First-principles data

Within r²SCAN+rVV10, CaPdO2 in P4/mmm is found to have a shear elastic modulus of 60 GPa and a tensile modulus of 156 GPa.
Within DFT (r2SCAN), Lu5YN4 in P-3m1 is found to have a formation energy of -1.61 eV atom⁻¹.
Ta8MoGa2Ge(101) in Cccm was studied in DFT (r2SCAN), where its γ_surf equals 2.20 J m-2.
Within hybrid DFT (HSE06), molybdic anhydride (MoO3) in P31c is found to have a static ε_r of 14.5. In the lab, MoO3 (Pnma) shows a static permittivity of 35 (298 K).
Sc6Ir12Ga2Al3Sn in P4/mmm was studied in DFT (r2SCAN), where its B_0 equals 209 GPa.
ordered Sn0.25Ge0.75Te in R3m was studied in Boltzmann equation in r²SCAN+rVV10, where its wave-like tunneling fraction of the lattice thermal conductivity at room temperature from r2SCAN with van der Waals corrections equals 8.00 %, its max-to-min anisotropy ratio of the phonon thermal conductivity at room temperature from r²SCAN BTE calculations equals 1.23, its r2SCAN BTE phonon thermal conductivity κ_ph in the direction of poorest heat conduction at room temperature equals 2.03 W m-1 K-1, its r2SCAN+vdW average phonon linewidth-to-frequency ratio at room temperature equals 2.1 % and its κ_l,avg (300 K, phonon BTE, r2SCAN) equals 2.35 W m-1 K-1.
EuNiIn4 in Cmcm was studied in DFT (r2SCAN), where its magnetization M equals 0.00 μB per atom.
Within DFT (r2SCAN), the (210) surface of NiPd3O8 in P4332 (no spin) (remark: may be polar) is found to have a γ_surf of 1.75 J m-2.